Simulation summary

Calculations on a Br atom (in Br3Hf; bonded to Hf; accepting an H bond from O; Br-Hf 2.61 Å) of the adsorbed product of the step O-H* + HfBr4 → O-HfBr3* + HBr on (0001)-oriented α-Al$_2$O$_3$ with its surface hydroxylated to 15.3 bridging OH per nm² (coverage 0.73 × 10¹⁴ cm⁻²) with HSE06 ΔSCF on r2SCAN+rVV10 geometries (remark: not checked against measurements; the product may have lower forms) yield a Br 3d5/2 core-level shift (CLS) from the line of Br bound to Hf in gas-phase HfBr$_4$ of -3.51 eV.
With r2SCAN+rVV10, we obtain for the reaction RuCp2 → C10H9Ru* + H* (by C-H scission; RuCp2 = bis(cyclopentadienyl)ruthenium) on clean Pt(111) (simulation cell cross-section 1.07 nm²) (remark: its electronic state is in doubt) a transition-state Bader charge of the reacting C atom of -0.17 e and a transition-state Bader charge of the reacting H atom of 0.07 e.
With DFT (r2SCAN), we obtain for gold [Fm$\bar{3}$m] (stretched along [110], otherwise unconstrained) a minimum Au–Au distance at maximum stress among atoms that are neighbors in the unstrained crystal of 2.9 Å and a longest Au–Au bond length at peak stress (bonds as defined in the unstrained crystal) of 3.04 Å.
With HSE06 + one-dimensional multiphonon theory, we obtain for Re on Si's site in diamond cubic Si [Fd-3m] (net spin 2 μB at charge +1 and 1 μB at charge 0) (remark: other routes probably dominate; such values missed their lab check badly, and real capture can be far faster) a direct multiphonon hole capture cross-section at room temperature, charge state 0 of 5.1e-21 cm², a direct multiphonon hole capture cross-section at 150 K, charge state 0 of 8.6e-21 cm², a direct multiphonon hole capture cross-section at 450 K, charge state 0 of 3.5e-21 cm², a direct multiphonon rate coefficient for hole capture at room temperature into the defect with initial charge q = 0 of 7.9e-14 cm³/s and an activation energy of the hole capture cross section near 300 K for charge state 0 of -0.02 eV.